DFT results

[HSE06 on r2SCAN geometries] amorphous In2O3, O atom (bonded to 3 In; 2.65 Å from the defect) at an O vacancy (charge 0; the missing O was bonded to 3 In; nearest metals In at 1.9 Å, In at 2.4 Å, In at 3.1 Å, In at 3.7 Å and In at 3.8 Å) (remark: such values missed their lab check; a learned potential made the glass; the structure isn't a minimum in HSE06; it may ionize in a larger cell; includes a lasting rearrangement of the glass): NQCC C_Q for ¹⁷O = 4.09 MHz
[r2SCAN] low-density a-InGaZnO4 (ρ = 5.24 g/cm³), O atom (bonded to 1 Ga and 3 Zn; 3.45 Å from the defect) at an O vacancy (charge +2; the missing O was bonded to 1 Ga and 2 Zn; nearest metals Zn at 1.9 Å, Zn at 2.0 Å, Ga at 2.2 Å, Zn at 3.3 Å and Ga at 3.5 Å) (remark: not checked against measurements; a learned potential made the glass; without the cell's charged background, about 0.2 eV higher per unit of positive charge; with the core hole its sign may differ): O 1s XPS binding energy shift (initial-state approximation) referenced to the mean of all O sites in the defect-free film = 0.39 eV, initial-state ΔBE(O 1s) vs. the same atom without the defect = 0.11 eV